DFT results

When the gas-phase reaction CH2CCH2 → CH2CCH + H is calculated with a collision-limit estimate on ωB97M(2)//PBE0-D3(BJ) with Lindemann falloff (remark: not checked against measurements), the log10 of an upper bound on the rate constant in s⁻¹ (300 °C, in 100 Pa of N2) is -18.1.

When host-network oxygen near the interface of a-InGaZnO4 covered by a-Al2O3 (6.6 Å into the amorphous InGaZnO4 from interface 2, total charge +1, reaction: O-H → H on another O, sought towards the channel's middle) is calculated with HSE06 + transition-state theory with a kT/h prefactor (remark: one path at one site in one model; may include a change elsewhere in the stack; the products have a lower arrangement; not checked against measurements), the log10 of the zero-point-corrected reverse rate per second (at 125 °C) is 5.6 and the log10 of the zero-point-corrected reverse rate per second (at 400 °C) is 8.8.

We ran HSE06-D3(BJ)//r2SCAN+rVV10 on the etch step (*O)2SiF2 + HF(g) + HF(g) → (*O)SiF3 + *OH + HF(g) (HF breaking the Si-O back bond, with a second HF as the proton's relay; once the site has reacted with 1 HF) on amorphous SiO2 with an OH coverage of 4.1 nm⁻² (site with one Si atom initially bonded to two F (1.57, 1.58 Å) and two O (1.59, 1.61 Å), 1.45 nm² surface cell) (remark: r2SCAN+rVV10 missed its lab check on barriers; one patch of a glass that a learned potential made; one site of one small amorphous model; the surface is metastable, as it has a lower form) and found that its activation barrier (from the adsorbed state) is 1.35 eV, its transition-state energy (relative to the separated reactants) is 0.15 eV and its reverse barrier (from the adsorbed products) is 1.25 eV.

When HfCl4 adsorbed on a full inhibitor layer of (dimethylamino)trimethylsilane (bound by SiMe3(NMe2) → SiC5H14N* + ½ H2; 2.0 per nm²), less one molecule per cell, on clean Mo(110) (simulation cell cross-section 1.54 nm²) is calculated with transition-state theory on optB88-vdW//r2SCAN+rVV10 (remark: not checked against measurements; with estimated vibrations), the Arrhenius activation energy of molecular desorption (250 °C) is 3.01 eV, the log10 of the rate constant of molecular desorption in s⁻¹ (150 °C) is -18.8, the log10 of the rate constant of molecular desorption in s⁻¹ (250 °C) is -11.9 and the log10 of the rate constant of molecular desorption in s⁻¹ (350 °C) is -7.2.

When CH3C(CH3)C(CH3)CH3/RuAl(100) (Al-terminated) is calculated with r2SCAN+rVV10//rev-vdW-DF2 (remark: the same calculation in rev-vdW-DF2 missed its lab check), the adsorption energy (negative if bound) is -0.45 eV and the formation energy (against CH4(g) and H2(g)) is 4.60 eV.

When tin at the tellurium position in α-MoTe2 is calculated with HSE06 (remark: a charge may not be stable), the transition level above valence band (-1/-2) is 0.95 eV and the transition level below conduction band (-1/-2) is 0.25 eV.

When an In atom (neighbours O at 2.09, 2.11, 2.16, 2.17 and 2.24 Å; nearest metal In at 3.06 Å; 2.25 Å from the defect) at an O vacancy (charge +1; the missing O was bonded to 4 In; nearest metals In at 2.0 Å, In at 2.3 Å, In at 2.4 Å, In at 2.8 Å and In at 4.0 Å) in glassy In2O3 is calculated with LAK on r2SCAN geometries (remark: a learned potential made the glass; it may ionize in a larger cell; this form is never the stable one in HSE06), the net s spin on the atom (in its PAW sphere) is 0.008 electrons, the net p spin on the atom (in its PAW sphere) is 0.015 electrons and the net d spin on the atom (in its PAW sphere) is 0.011 electrons.

We ran transition-state theory on ωB97M-V//r2SCAN+rVV10 on the reaction Hf(NO3)4 → Hf(NO3)3* + NO3* on amorphous Al2O3 with 7.2 OH/nm² (1.11 nm² slab cell, gas phase at 10 Pa) (remark: r2SCAN+rVV10 missed its lab check on sticking probabilities; a lower path may exist; includes a surface proton's move; one patch of a glass that a learned potential made; other bonds change too; the product can fall back, so it assumes a further step that takes 1 s; the slab has a lower form; with estimated vibrations) and found that its log10 of the net rate per site in s⁻¹, ignoring competing reactions (150 °C) is -8.0, its log10 of the net rate per site in s⁻¹, ignoring competing reactions (250 °C) is -4.1, its log10 of the net rate per site in s⁻¹, ignoring competing reactions (350 °C) is -2.9 and its log10 of the net rate per site in s⁻¹, ignoring competing reactions (450 °C) is -3.0.